Zn$_{4}$AuAg$_{3}$Ba$_{2}$ (P$\bar{4}$m2) / r2SCAN meta-GGA / second-order elastic constant C$_{11}$: 87.7 GPa / second-order elastic constant C$_{12}$: 28.5 GPa / second-order elastic constant C$_{13}$: 46.1 GPa / second-order elastic constant C$_{33}$: 72.0 GPa / second-order elastic constant C$_{44}$: 20.8 GPa / second-order elastic constant C$_{66}$: 4.0 GPa
Cs2ZrSe3 (Cmcm) / r2SCAN+rVV10 / second-order elastic constant C$_{11}$: 31.3 GPa / second-order elastic constant C$_{12}$: 16.3 GPa / second-order elastic constant C$_{13}$: 10.2 GPa / second-order elastic constant C$_{22}$: 44.6 GPa / second-order elastic constant C$_{23}$: 15.0 GPa / second-order elastic constant C$_{33}$: 55.6 GPa
Na2MgAlF7 (Imma) / r2SCAN meta-GGA / second-order elastic constant C$_{11}$: 135 GPa / second-order elastic constant C$_{12}$: 47.1 GPa / second-order elastic constant C$_{13}$: 31.2 GPa / second-order elastic constant C$_{22}$: 135 GPa / second-order elastic constant C$_{23}$: 47.8 GPa / second-order elastic constant C$_{33}$: 123 GPa
CrP$_{2}$ (C2/m) / r2SCAN meta-GGA / second-order elastic constant C$_{11}$: 416 GPa / second-order elastic constant C$_{12}$: 63.7 GPa / second-order elastic constant C$_{13}$: 97.0 GPa / second-order elastic constant C$_{22}$: 322 GPa / second-order elastic constant C$_{23}$: 93.1 GPa / second-order elastic constant C$_{33}$: 375 GPa